First-principles data

Calculations on a full inhibitor layer of isopropanol (bound by iPrOH → C3H7O* + H*, opening a bond of the surface) on amorphous SiO2 surface bearing 4.1 OH groups per nm² (lateral cell area 1.45 nm², 1.4 molecules per square nanometre) with rev-vdW-DF2//r²SCAN+rVV10 (remark: r2SCAN+rVV10 missed its lab check on layers' densities and losses; one more molecule would fit; one patch of a glass that a learned potential made; sensitive to the site; the layer with a gap isn't in its best packing; the slab has a lower form; this layer may not form) yield a reaction energy of putting back the most weakly held molecule of -2.03 eV.

Calculations on a full inhibitor layer of hexamethyldisilazane (bound by SiMe3(NHSiMe3) → Si2C6H18N* + ½ H2) on pristine W(110) (lateral cell area 1.48 nm², 2.0 molecules per square nanometre) with rev-vdW-DF2//r²SCAN+rVV10 (remark: r2SCAN+rVV10 missed its lab check on layers' densities and losses; a molecule has in effect broken; other bonds change too) yield a reaction energy of putting back the most weakly held molecule of -1.04 eV.